Calculated properties

formula, system, method, remark, Ga 2p XPS binding energy shift vs. the mean over Ga atoms in the defect-free film [eV]
low-density amorphous InGaZnO4 (4.75 g/cm³), "Ga atom (neighbours O at 1.83, 1.89, 1.90, 2.02 and 2.12 Å; nearest metal Zn at 2.90 Å), pristine, quenched model 6", HSE06 ΔSCF on r2SCAN geometries, not checked against measurements; a learned potential made the glass, -0.13